DFT results

With transition-state theory on rev-vdW-DF2//r2SCAN+rVV10, we obtain for the reaction O-H* + Ru(tmm)(CO)3 → O-Ru(CO)3(tmm·H)* (Ru(tmm)(CO)3 = tricarbonyl(trimethylenemethane)ruthenium) at a full inhibitor layer of acetic acid (bound by AcOH + OH* → C2H3O2* + H2O; 0.7 per nm²) on SiOCH model surface of methylated a-SiO$_2$ (2.8 Si-CH$_3$/nm², 1.4 OH/nm²) (1.45 nm² cell, gas at 10 Pa) (remark: not checked against measurements; one patch of a glass that a learned potential made; the product can fall back, so it assumes a further step that takes 1 s; the slab may have a lower form; with estimated vibrations) a log10 of the net rate per site in s⁻¹, ignoring competing reactions (150 °C) of -29.0, a log10 of the net rate per site in s⁻¹, ignoring competing reactions (250 °C) of -26.1 and a log10 of the net rate per site in s⁻¹, ignoring competing reactions (350 °C) of -24.2. Calculations on the reaction [C2H2N3]* + Hf(NMe2)4 → NMe2* + [C2H2N3]Hf(NMe2)3 (Hf(NMe2)4 = tetrakis(dimethylamido)hafnium) at a full inhibitor layer of 1,2,4-triazole (bound by triazole + NH2* → C2H2N3* + NH3; 3.4 per nm²), less one molecule per cell, on amorphous Si$_3$N$_4$ surface with 4.3 NH$_2$ nm⁻² and 4.3 NH nm⁻² (1.16 nm² cell, gas at 10 Pa) with transition-state theory on HSE06-D3(BJ)//r2SCAN+rVV10 (remark: not checked against measurements; its edge-sharing tetrahedra may be unusually reactive; one patch of a glass that a learned potential made; the slab has a lower form; with estimated vibrations) yield a log10 of the net rate per site in s⁻¹, ignoring competing reactions (150 °C) of -15.5, a log10 of the net rate per site in s⁻¹, ignoring competing reactions (250 °C) of -13.6 and a log10 of the net rate per site in s⁻¹, ignoring competing reactions (350 °C) of -12.3.